Calculated properties

## InGaZnO4 (amorphous), In atom (bonded to 5 O at 2.04 to 2.19 Å), defect-free, melt-quenched sample 1
r²SCAN with semicore states results
remark: such values missed their lab check, which had only other elements; a learned potential made the glass
¹¹⁵In quadrupolar coupling constant C_Q: 357 MHz